Calculated properties

Q: What does GLLB-SC give for the gallium arsenide GaAs (under uniaxial strain of +1.5% in the [001] direction)?
A: The electron effective mass m* is 0.04 m_0.
Experimentally, unstrained GaAs (zincblende, F-43m) has an electron mass of 0.068 m_e.

Q: What does GLLB-SC give for B1 CsF ((001) plane strained biaxially by -3%, remaining dimensions unchanged)?
A: The electron effective mass m* is 0.60 m_0.

Q: What does r2SCAN give for rock-salt NaI (at p = 1.5 GPa)?
A: The electron effective mass m* is 0.28 m_0.

Task: estimate the PBEsol result for wurtzite AlP (P63mc).
Answer: electron effective mass m* 0.32 m_0

Task: estimate the LDA result for Ca4SeO3 (Pm-3m, cubic).
Answer: electron effective mass m* 0.45 m_0

Q: What does vdW-DF-C09 give for rock-salt BaSe (uniaxially strained by -1.5% along [110], zero transverse strain) (remark: doubtful)?
A: The electron effective mass m* is 0.36 m_0.

Task: estimate the r2SCAN+D3(BJ) result for AlB2N3 (Cmc21, orthorhombic).
Answer: electron effective mass m* 0.45 m_0

Task: estimate the PBEsol result for ordered Hg0.5Zn0.5S (P3m1, trigonal).
Answer: electron effective mass m* 0.06 m_0